## HfMnAu4 in P4/mmm, at 8 GPa
r2SCAN meta-GGA results
volume: 16.9 Å³ per atom

## trigonal Si2GeSSe5 in P3m1, No. 156
HSE06 hybrid DFT results
computed band gap: 0.69 eV

## Ag2CuSn in Pmmm
PET-OMat-S (machine-learned potential) results
lowest optical phonon at the zone centre (negative if imaginary): 55.46 cm⁻¹

## PbGe2Si5 in Cm
DFT (PBEsol) results
volume: 22.7 Å³ per atom